Calculated properties

Formula	Symmetry	Case	Method	Remark	Result
YAG (Y3Al5O12)	Ia-3d	Ti on Y's site, in the growth that favours it most, with chemical potentials relative to the elements of -1.02 eV for Ti and -3.17 eV for Y	r2SCAN with HSE06 band edges	not checked against measurements	E_f(q = +1, EF = E_VBM) -2.43 eV; E_f(q = 0, EF = E_VBM) 0.87 eV; E_f(q = -1, EF = E_VBM) 5.88 eV; formation energy with the Fermi level at midgap 0.70 eV
monoclinic hafnium oxide	P2_1/c, #14	point defect P_O, O site, CN = 3 (Hf), d_avg = 2.08 Å, M = 1 μB (q = 0), 0 μB (q = -1)	r2SCAN	one charge is never the lowest (negative U); such barriers missed their lab check, and real ones can be far lower	ΔEb for electron capture, q = 0 (classical, from potential energy curves along the configuration coordinate) 0.36 eV; Marcus barrier for conduction-band electron capture by the 0 charge state 0.37 eV